Calculated properties

Compound & Space group & System & Method & Remark & Result \\
\hline
zinc-blende InP & F-43m & B on In's site, neutral & HSE06 hybrid DFT & - & d(B–P) for the 4 closest P atoms 2.10 Å; B–P bond-stretching force constant (4 nearest P neighbours) 3.6 eV/Å² \\
gaseous BH(OH2) & - & name: aquahydridoboron & PBE0-D3(BJ)//ωB97X-D3(BJ) & not checked against measurements; more diffuse functions might bind the anion more & vertical photodetachment energy of the anion (loosely associated fragments) 0.21 eV \\
wet-etch step in which liquid water breaks the Si-C bond of Si(OH)3-CH2SiH3 (cluster model for SiC or SiCO) & - & no further explicit waters, etchant at 1 mol/L, direct path with no adduct & LC-ωPBE-D3(BJ)/SMD//B3LYP-D4 & this method missed its lab check; the change with temperature is unreliable & log10 of the pseudo-first-order Eyring rate constant per bond in s⁻¹ at 80 °C in pure water -18.4; log10 of the pseudo-first-order Eyring rate constant per bond in s⁻¹ at 160 °C in pure water -13.6 \\
ZB Al0.83Sc0.17N containing 2.08% gadolinium (cation basis) & - & zero pressure, one Al39Sc8GdN48 SQS & r2SCAN+rVV10 & - & effective coordination number of N 3.9; average first-shell bond length of N 1.924 Å \\